First-principles data

Crystal  Case  Functional  Remark  Lower end of the estimated range of log10 of the oxidised Mo versus SiO₂ uptake-rate ratio at 150 °C  Lower end of the estimated range of log10 of the oxidised Mo versus SiO₂ uptake-rate ratio at 250 °C  Lower end of the estimated range of log10 of the oxidised Mo versus SiO₂ uptake-rate ratio at 350 °C  Upper limit of log10 of the uptake rate on oxidized Mo over that on SiO₂ at 150 °C  Upper limit of log10 of the uptake rate on oxidized Mo over that on SiO₂ at 250 °C  Upper limit of log10 of the uptake rate on oxidized Mo over that on SiO₂ at 350 °C
Mo native oxide (a-MoO₃ model, OH density 4.1 nm⁻²) versus a-SiO₂ (OH density 4.1 nm⁻²)  initial uptake of (benzene)(1,3-cyclohexadiene)ruthenium with no inhibitor, under 10 Pa of precursor  transition-state theory on optB88-vdW//r²SCAN+rVV10 (no better than guessing on published processes)  r2SCAN+rVV10 missed its lab check on sticking probabilities; first steps on ideal surfaces, not a film's selectivity; one patch of a glass that a learned potential made; the limits are for a further step that takes 1 s or no time; the slab has a lower form; this approach missed its lab check on selectivity; uptake on SiO2 may be too low; uptake on oxidised Mo is rough  0.0  -3.1  -3.3  1.1  4.5  2.3